Calculated properties

| formula | case | functional | remark | result |
|---|---|---|---|---|
| a-As2Se3 | one NH3 molecule, one amorphous cell, at the diffusion path's bottleneck, nearest atom 2.27 Å from its center in the gas-free matrix, minimum penetrant–matrix distance H–Se 2.64 Å | r2SCAN on r2SCAN+rVV10 geometries | not checked against measurements; a learned potential made the glass; a lower path may be missing | permeation activation energy EP (maximum along the most favorable pathway through the glass, measured from the free gas) 0.64 eV; Ea for diffusion (highest transition state on the easiest route through the glass vs. the most stable site) 1.20 eV |
| a-GeS2 | one CO molecule, one amorphous cell, at the diffusion path's bottleneck, nearest atom 2.52 Å from its center in the gas-free matrix, minimum penetrant–matrix distance C–S 2.91 Å | r2SCAN+rVV10 | not checked against measurements; a learned potential made the glass; one of the path's saddles is unconfirmed, so the barrier may be too low | permeation activation energy EP (maximum along the most favorable pathway through the glass, measured from the free gas) 0.38 eV; Ea for diffusion (highest transition state on the easiest route through the glass vs. the most stable site) 0.66 eV; ΔZPE (permeation barrier) 0.03 eV |
| a-Y2Si2O7 | one He atom, at one cell's bottleneck, in a ring of 3 Y, 3 Si and 6 O atoms, centred 1.92 Å from the nearest atom of the undisturbed glass, closest contact He to O 2.19 Å | r2SCAN on r2SCAN+rVV10 geometries | not checked against measurements; a learned potential made the glass | permeation activation energy EP (maximum along the most favorable pathway through the glass, measured from the free gas) 0.87 eV; Ea for diffusion (highest transition state on the easiest route through the glass vs. the most stable site) 0.77 eV |
| a-Ta3N5 | one H2 molecule | r2SCAN on r2SCAN+rVV10 geometries | not checked against measurements; a learned potential made the glass; for the intact gas, which may also react with the glass; may be too low, as a cell with no path isn't counted | overall permeation barrier along the optimal minimum-energy path (MEP) through the glass, referenced to the isolated gas species (2-cell median) 1.87 eV; median Ea for diffusion (highest transition state on the easiest route through the glass vs. the most stable site, n = 2 cells) 1.74 eV |